{"formula": "Mg2In3Ga", "sg": "Pmm2", "xc": "r²SCAN", "average Bader charge of Mg [e]": 1.44, "average Bader charge of In [e]": -0.63, "average Bader charge of Ga [e]": -1.00}
{"formula": "SnP3O9", "sg": "P-6c2, #188", "xc": "r²SCAN", "mass per unit volume [g cm⁻³]": 2.92}
{"formula": "Ti4PtC2", "sg": "Cmcm, #63", "xc": "r²SCAN", "Re(ε) at 633 nm": 2.2, "ε″(633 nm)": 15}
{"formula": "HoYCu2O4", "sg": "P-3m1, #164", "xc": "HSE", "remark": "4f levels left out", "calculated Eg [eV]": 3.95}
{"formula": "BaV2F8", "sg": "C2/m, #12", "xc": "r2SCAN+U", "E_f [eV/atom]": -3.44}
{"formula": "K3Bi3TiS8", "sg": "R-3m, #166", "xc": "r2SCAN+rVV10", "mean atoms-in-molecules (AIM) basin volume for K [Å^3]": 21.3, "mean atoms-in-molecules (AIM) basin volume for Bi [Å^3]": 21.9, "mean atoms-in-molecules (AIM) basin volume for Ti [Å^3]": 9.3, "mean atoms-in-molecules (AIM) basin volume for S [Å^3]": 31.3}
{"formula": "CaGaSbO5", "sg": "C2/c", "xc": "r²SCAN", "Sb 5p PDOS per atom integrated over occupied states": 1.1, "normalized first moment of the occupied Sb 5p projected density of states about the VBM [eV]": -4.45, "O 2p PDOS per atom integrated over occupied states": 5.1, "normalized first moment of the occupied O 2p projected density of states about the VBM [eV]": -2.05}
{"formula": "Ta4NbRu", "sg": "P4/mmm, #123", "xc": "r²SCAN", "mean atoms-in-molecules (AIM) basin volume for Ta [Å^3]": 16.8, "mean atoms-in-molecules (AIM) basin volume for Nb [Å^3]": 16.5, "mean atoms-in-molecules (AIM) basin volume for Ru [Å^3]": 19.1}
{"formula": "strontium tetraphosphate (Sr3P4O13)", "sg": "P-1, #2", "xc": "r²SCAN", "hole effective mass mh* at 27° from the (001) normal [m_e]": 2.8, "effective hole mass along a direction 26° from the a axis [m_e]": 40}
{"formula": "C7H10Cl3NO4", "sg": "P3_1, #144", "xc": "r2SCAN+rVV10", "E above hull [meV per atom]": 226, "cohesion energy [eV/atom]": 4.39, "mass per unit volume [g cm⁻³]": 1.74}
{"formula": "La4Ag2Au3", "sg": "C2/m, #12", "xc": "r²SCAN", "bandwidth of hyperbolic dispersion [eV]": 0.00, "avg. Im ε_inter for λ from 800 to 2500 nm": 47}
{"formula": "diyttrium carbide (Y2C)", "sg": "Cmcm, #63", "xc": "r²SCAN", "magnetic moment [μ_B/atom]": 0.05}
{"formula": "BaScSb", "sg": "I4/mmm", "xc": "r2SCAN+rVV10", "average Bader charge of Ba [e]": 1.10, "average Bader charge of Sc [e]": 0.92, "average Bader charge of Sb [e]": -2.01}
{"formula": "Zr2CBi", "sg": "P6_3/mmc, #194", "xc": "r²SCAN", "DOS(EF) (with SOC) [per eV per atom]": 0.47}
{"formula": "Ca2Pd2Ag3", "sg": "C2/m, #12", "xc": "r²SCAN", "unscreened Drude plasma energy [eV]": 4.57, "smallest principal Drude plasma energy ħω_p [eV]": 4.16, "lowest plasmon energy [eV]": 8.27, "−ε1/ε2 at 633 nm": 0.49, "solar absorptance of an opaque sample [%]": 38, "visible transmittance T_vis at a film thickness of 10 nm [%]": 42}
{"formula": "CaY3Ag2", "sg": "Pmc2_1, #26", "xc": "r²SCAN", "unscreened Drude plasma energy [eV]": 2.01, "smallest principal Drude plasma energy ħω_p [eV]": 1.47, "lowest plasmon energy [eV]": 11.13, "−ε1/ε2 at 633 nm": 0.26, "solar absorptance of an opaque sample [%]": 45, "visible transmittance T_vis at a film thickness of 10 nm [%]": 35}
{"formula": "Heusler Rh2CuSn", "sg": "Fm-3m, #225", "xc": "r²SCAN", "Fermi-level DOS projected onto Rh 4d orbitals (per eV per Rh atom)": 0.60, "Fermi-level DOS projected onto Cu 3d orbitals (per eV per Cu atom)": 0.15, "Fermi-level DOS projected onto Sn 5s orbitals (per eV per Sn atom)": 0.020, "Fermi-level DOS projected onto Sn 5p orbitals (per eV per Sn atom)": 0.11}
{"formula": "C2H10Cl2N2Pt", "sg": "P4/mnc", "xc": "r2SCAN+rVV10 shifted to the HSE06 gap", "calculated onset–gap separation (E_onset − E_gap) [eV]": 2.17, "absorption threshold for vertical transitions at α = 10 μm⁻¹ [eV]": 4.21, "direct optical absorption coefficient α at λ = 589 nm [per μm]": 0.11, "η_max of an ideal 0.5 μm thick solar cell (direct transitions only) [%]": 2.0}
{"formula": "La2Ni6Al", "sg": "P-3m1, #164", "xc": "r²SCAN", "electric field gradient Vzz at La [×10²¹ V/m²]": -9.24, "ηQ(La)": 0.00, "absolute value of the nuclear quadrupole coupling constant of lanthanum [MHz]": 46.0, "highest La NQR frequency [MHz]": 9.87, "electric field gradient Vzz at Ni [×10²¹ V/m²]": -4.46, "ηQ(Ni)": 0.75}
{"formula": "La3Ag2Ga9", "sg": "Immm", "xc": "r²SCAN", "Ga 4s PDOS per atom integrated over occupied states": 1.1, "centroid of the occupied Ga 4s PDOS (EF = 0) [eV]": -6.62, "Ga 4p PDOS per atom integrated over occupied states": 2.1, "centroid of the occupied Ga 4p PDOS (EF = 0) [eV]": -3.23}
{"formula": "RbVBrCl4", "sg": "C2/m, #12", "xc": "r2SCAN+U+rVV10", "E above hull [meV per atom]": 108, "mass per unit volume [g cm⁻³]": 2.56}
{"formula": "Cs2TlCa2F7", "sg": "I4/mmm, #139", "xc": "r²SCAN", "in-plane (ab) electron effective mass [m_e]": 0.55}
{"formula": "TiPd6Zn5", "sg": "P2/m", "xc": "r²SCAN", "mean atoms-in-molecules (AIM) basin volume for Ti [Å^3]": 9.5, "mean atoms-in-molecules (AIM) basin volume for Pd [Å^3]": 17.1, "mean atoms-in-molecules (AIM) basin volume for Zn [Å^3]": 11.6}
{"formula": "Cu6AmO8Cl", "sg": "Fm-3m, #225", "xc": "r2SCAN+U", "net magnetization [T]": 0.23, "spin polarization at the Fermi level [%]": 100}
{"formula": "Tl3Mn2Cl2F5", "sg": "I4/mmm, #139", "xc": "r2SCAN+U+rVV10", "average on-site plus induced spin moment μs per Mn [Bohr magnetons]": 5}
{"formula": "Ba7Ca2Mn3V2O20", "sg": "R-3m", "xc": "r2SCAN+U", "G-modulus [GPa]": 47.9, "E [GPa]": 123, "Poisson's ratio": 0.29, "mass per unit volume [g cm⁻³]": 5.33, "K [GPa]": 95.2, "Ranganathan–Ostoja-Starzewski anisotropy index": 0.28}
{"formula": "SrGa2Ge2O8", "sg": "P2_1/c, #14", "xc": "r²SCAN", "Ge 4p PDOS per atom integrated over occupied states": 0.9, "normalized first moment of the occupied Ge 4p projected density of states about the VBM [eV]": -3.46, "O 2p PDOS per atom integrated over occupied states": 5.0, "normalized first moment of the occupied O 2p projected density of states about the VBM [eV]": -1.89}
{"formula": "scandium bromide (ScBr3)", "sg": "R-3, #148", "xc": "r2SCAN+rVV10", "absolute value of the nuclear quadrupole coupling constant of bromine [MHz]": 95.0, "highest Br NQR frequency [MHz]": 47.8}
{"formula": "Pt6CuSn", "sg": "Fm-3m, #225", "xc": "r²SCAN", "DOS(EF) (with SOC) [per eV per atom]": 0.85}
{"formula": "CaPd2Bi3", "sg": "Pmc2_1, #26", "xc": "r2SCAN+rVV10", "ρλ along the worst axis [×10⁻¹⁶ Ω m²]": 41.1}
{"formula": "SrCa2Pd2", "sg": "C2/c, #15", "xc": "r²SCAN", "R(450 nm) [%]": 40, "R(550 nm) [%]": 52, "R(633 nm) [%]": 60, "R(650 nm) [%]": 61}
{"formula": "PdAu5Bi4", "sg": "I4, #79", "xc": "r²SCAN", "electric field gradient Vzz at Pd [×10²¹ V/m²]": -5.22, "ηQ(Pd)": 0.00, "absolute value of the nuclear quadrupole coupling constant of palladium [MHz]": 83.3, "highest Pd NQR frequency [MHz]": 25.0, "electric field gradient Vzz at Bi [×10²¹ V/m²]": 13.6, "ηQ(Bi)": 0.25}